- IGZO (P2/m), Sn–vacancy defect pair (Sn$_{\mathrm{Ga}}$–V$_{\mathrm{In}}$), cations ordered, In site, first shell of 6 O with mean distance 2.19 Å, m$_{tot}$ = 2 μB at q = +2 and 1 μB at q = +1: HISS (remark: the same atoms are lower as another defect; such values missed their lab check) vertical photoluminescence energy for electron capture at charge +2 1.48 eV, vertical excitation energy from the VBM to the defect level, initial charge state +2 2.56 eV
- zinc blende AlN with Y on 16.7% of the cation sites, stress-free, one quasi-random Al40Y8N48 cell: r²SCAN+rVV10 (remark: not checked against measurements) relative energy with respect to the wurtzite phase 42.9 meV per formula unit
- NiCl$_{2}$(ads) → NiCl(ads) + Cl(ads) over Cl-precovered (7.5 per nm²) Al/Ni-terminated NiAl(110), simulation cell of 0.94 nm² in the surface plane: rev-vdW-DF2 (remark: this method puts whole depositions too far uphill; an adsorbed state may be short-lived) reaction energy with each species adsorbed separately -0.67 eV
- RuAl(110) with 9.0 F per nm² on the terrace, etch step *RuF4 + *F → RuF5(g) (the Ru is an adatom, and takes F from the terrace), lateral cell area of 1.00 nm²: rev-vdW-DF2//r²SCAN+rVV10 (remark: not checked against measurements; includes a rearrangement of the surface; its electronic state is in doubt; other bonds change too; r2SCAN+rVV10's magnetism here may be an artefact; the initial surface has a lower form) energy of reaction to the adsorbed products, desorption energy not included -1.21 eV
- zinc-blende phase of Al$_{0.67}$Sc$_{0.33}$N in which zinc substitutes for 2.08% of the cations and oxygen for 2.08% of the anions, unstressed, disorder represented by a single Al$_{31}$Sc$_{16}$ZnN$_{47}$O quasirandom cell: DFT-LDA (remark: not checked against measurements) relative energy with respect to the wurtzite phase 104.5 meV per formula unit
- reconstructed a-HfO$_{2}$ surface with F, recoil ejection of HfF from the surface, collective outward-normal kick to HfF, 2 Hf-O and 3 Hf-F surface bonds, Hf 1.90 Å below the highest atom, 1.19 nm² cell, 0 K: RPBE on r²SCAN geometries (remark: not checked against measurements; a learned potential made the glass) energy to remove a neutral HfF fragment to infinity without any relaxation 17.78 eV
- In adatom on Ag(100): transition-state theory on r²SCAN+rVV10 (remark: this method missed its lab check on barriers; the prefactor is assumed, and may be tenfold off) site-exchange rate per path with a top-layer atom, 25 °C 180 s⁻¹, site-exchange rate per path with a top-layer atom, 100 °C 19000 s⁻¹, site-exchange rate per path with a top-layer atom, 250 °C 3.9e+06 s⁻¹, site-exchange rate per path with a top-layer atom, 400 °C 7.5e+07 s⁻¹
- adsorbate-free Rh(111) surface, ordered monolayer of the alkyne C12H5F17 (R-C≡CH → RCC* + ½ H2, R = 1H,1H,2H,2H-perfluorodecyl), coverage 2.3 molecules nm⁻², 1 per surface cell: BEEF-vdW on rev-vdW-DF2 geometries (remark: not checked against measurements) grafting energy per molecule from the vapour onto the ungrafted surface (favourable when negative) -2.20 eV, work function of the unfunctionalized surface 5.36 eV
- an In dangling bond (backed by two As and one O) near the interface of Al2O3 on In-terminated InAs(001), 0.7 Å into the InAs from interface 2, the lower cation-terminated (001) face of InAs against Al2O3, total charge 0, reaction: In• + H2 → In-H + H: LC-ωPBE (remark: one path at one site in one model; not checked against measurements) reaction energy from isolated reactants to isolated products 1.73 eV
- niobium cluster (n = 5) on a bare ZrN(100) substrate, lowest-energy non-flat-lying structure: r²SCAN+rVV10 shortest Nb-Nb internuclear distance in the cluster 2.49 angstrom, d$_{min}$ to surface N 2.09 angstrom, net Bader charge of the cluster -0.02 e, sum of the Hirshfeld spin moments of the cluster atoms 2.5 μ_B, metal–support adhesion energy of the whole cluster, with the free cluster held in its adsorbed shape (positive if bound) 14.05 eV
- wurtzite ZnO (P63mc), Li on Zn's site next to Li on Zn's site, charge -1, spin 1/2, about C1 symmetry, nucleus: Li with 3 O at 1.88 to 1.90 Å, part of the defect, 2.49 Å from the atom with the most spin: HSE06 hybrid DFT ⁷Li principal hyperfine coupling constant of smallest magnitude 1.53 MHz, intermediate-magnitude principal component of the ⁷Li HFC tensor -5.10 MHz, A(⁷Li) principal value (largest in magnitude) -5.12 MHz
- gas-phase dissociation Mg(OH)(hfac)⁻ → Mg(hfac) + OH⁻, hfac: hexafluoroacetylacetonato: ωB97M-V//ωB97X-D3(BJ) (remark: not checked against measurements) dissociation energy (T = 0 K) 5.14 eV